Crystal; System; Theory; Remark; E_ads − E_ads(clean surface), positive if weaker [eV]
adsorbed AlCl₃ on IrAl(110) (mixed Al/Ir termination, F precoverage 9.8 nm⁻²); A = 1.02 nm²; optB88-vdW//rev-vdW-DF2; "the same calculation in rev-vdW-DF2 missed its lab check on clean surfaces; the surface itself rearranges; the layer rearranges into a lower form than its reference; an adsorbed state may be short-lived; it may split as it lands; the layer has a lower arrangement that the search missed; the search may have missed a lower arrangement of the layer; may include a further rebuilding of the surface; it binds differently on the clean surface"; -0.26
O atom adsorbed on Rh(211) at an O precoverage of 5.6 nm⁻²; A = 1.78 nm²; rev-vdW-DF2; "this method missed its lab check on clean surfaces; the layer rearranges into a higher form than its reference, and a lower one may exist; the clean surface's cell may differ in width"; 0.72
atomic H adsorbed on Ru(10-15) precovered with 0.6 cymene per nm²; 1.69 nm² cell, cymene: p-cymene; RPBE//rev-vdW-DF2; "the same calculation in rev-vdW-DF2 missed its lab check on clean surfaces; the search may have missed a lower arrangement of the layer; the clean surface's cell may differ in width"; -0.04
Mo(CO)₆ adsorbate on a tetragonal MoSi₂(112) slab with Si termination and a pre-existing H adlayer of 4.8 atoms nm⁻²; A = 1.65 nm²; r2SCAN+rVV10//rev-vdW-DF2; "the same calculation in rev-vdW-DF2 missed its lab check on clean surfaces; an adsorbed state may be short-lived; it binds differently on the clean surface"; 0.10
Al(CH₃)₂Cl/Al-terminated RuAl(100) with an F precoverage of 13.0 nm⁻²; A = 1.07 nm²; r2SCAN+rVV10//rev-vdW-DF2; "the same calculation in rev-vdW-DF2 missed its lab check on clean surfaces; the surface itself rearranges; the layer rearranges into a higher form than its reference, and a lower one may exist; an adsorbed state may be short-lived; it binds differently on the clean surface"; 0.20
atomic H adsorbed on Al-terminated θ-CuAl2(001) precovered with 10.9 H per nm²; 1.83 nm² cell; RPBE//rev-vdW-DF2; "the same calculation in rev-vdW-DF2 missed its lab check on clean surfaces; the clean surface's cell may differ in width"; 0.30
SiHI₂ on CoSi₂(111), Si-terminated, precovered with iPr-amd (1.3 nm⁻²); 1.49 nm² cell, iPr-amd: N,N'-diisopropylacetamidinate; RPBE//rev-vdW-DF2; "the same calculation in rev-vdW-DF2 missed its lab check on clean surfaces; an adsorbed state may be short-lived; the clean surface's cell may differ in width"; 1.06
SiH₂Cl₂/Si-terminated NbSi₂(10-12) with an F precoverage of 16.3 nm⁻²; A = 1.53 nm²; r2SCAN+rVV10//rev-vdW-DF2; "the same calculation in rev-vdW-DF2 missed its lab check on clean surfaces; the surface itself rearranges; the layer rearranges into a lower form than its reference; it may split as it lands; an adsorbed state may be short-lived; may include a further rebuilding of the surface; it binds differently on the clean surface"; 0.53